First-principles data

Compound & Symmetry & Case & Method & Remark & Result & observed \\
\hline
M'-YTaO4 & P2/c & neutral O vacancy (4-fold site), 24-atom cell & PBEsol & - & largest host-atom relaxation distance 0.108 angstrom & - \\
ZrTi2N3 & Immm & Mn substituting for Ti, 25% Mn & r2SCAN & - & density of states N(E) averaged over approximately E$_{F}$ ± 0.4 eV 0.351 states/eV per atom; degree of spin polarisation around E$_{F}$ 4.12 %; total spin magnetic moment of the cell 4.567 μ_B; maximum spin magnetic moment on a single atom 4.166 μ_B & - \\
alpha-Al$_{2}$O$_{3}$ & - & - & PBE0@PBE & - & calculated largest energy gap near the Fermi level 8.649 eV; calculated electronic gap between occupied and empty levels 8.649 eV & band gap 8.8 eV (α, 300 K) \\
(010) TaWO$_{4}$ surface & Cmmm, #65 & 10.7 Å thick & PBE & - & workfunction 4.61 eV & - \\
Zr$_{2}$BC & R$\bar{3}$m, #166 & - & AM05 & - & elastic stiffness constant C$_{13}$ 134.9 GPa; elastic stiffness constant C$_{33}$ 316.5 GPa; elastic stiffness constant C$_{44}$ 153.8 GPa; Poisson's ratio (Voigt–Reuss–Hill average) 0.254; longitudinal sound speed in the polycrystalline material 7.515 km/s; v$_{t}$ (polycrystal) 4.315 km/s & - \\
alpha-Sn & Fd-3m & - & PBEsol & - & unit cell dimension a 6.529 angstrom; ρ 5.667 g/cm3; average nearest-neighbor distance 2.827 angstrom; closest contact distance among atoms other than hydrogen 2.827 angstrom & a = 6.489 Å (α, diamond, below 13 C), density 5769 kg/m³ (α (grey tin), cubic) \\
(100) TaNbO$_{5}$ surface & Pmn2$_{1}$, #31 & 3.8 Å thick & MACE-MPA-0 (machine-learned potential) & - & surface energy σ 0.56 J/m2 & - \\
ordered AlP$_{0.75}$As$_{0.25}$ & Amm2, #38 & neutral point defect Vac$_{P}$ (site 2 of 2), vs. pure elements, 32 atoms/cell & r2SCAN+D4 & doubtful: it includes the strain energy of another functional's geometry & defect formation enthalpy ΔH$_{f}$ 4.74 eV & - \\
10H-PbI$_{2}$ & - & 2D slab, thickness 1 layer & PBEsol & - & E$_{vac}$ − E$_{CBM}$ 3.93 eV & - \\
TlVC2 & R3m & (11-20) surface, 3.5 Å film & PBE & - & average nearest-neighbor distance 1.906 angstrom; slab thickness d between the centres of the outermost atoms 1.993 angstrom; shortest interatomic distance 1.779 angstrom & - \\
Ga$_{2}$AlP$_{3}$ & P3m1, #156 & neutral point defect P$_{Al}$ (site 2 of 2), vs. pure elements, 36 atoms/cell & PBE & doubtful: it includes the strain energy of another functional's geometry & defect formation enthalpy ΔH$_{f}$ 2.97 eV & - \\
LaCuOS & P4/nmm & (100) surface, 6.0 Å film & MACE-MPA-0 (machine-learned potential) & - & surface energy σ 0.78 J/m2 & - \\
ordered Hf$_{0.6}$Zr$_{0.4}$S$_{2}$ & C2/m, #12 & 2D slab, thickness 1 layer & MACE-MPA-0+D3(BJ) (machine-learned potential) & - & cleaving energy 0.41 J/m2 & - \\
Pt4S3Se5 & P3m1 & - & vdW-DF-C09 & doubtful & density of states N(E) averaged over approximately E$_{F}$ ± 0.4 eV 0.200 states/eV per atom & - \\
HfNbCN & R3m, #160 & - & r2SCAN & - & unit cell dimension a 3.186 angstrom; c lattice constant 15.72 angstrom & - \\
Hf$_{4}$Zr$_{2}$C$_{5}$N & Pm, #6 & - & r2SCAN & doubtful: it includes the strain energy of another functional's geometry & heat of formation -1.32 eV/atom & - \\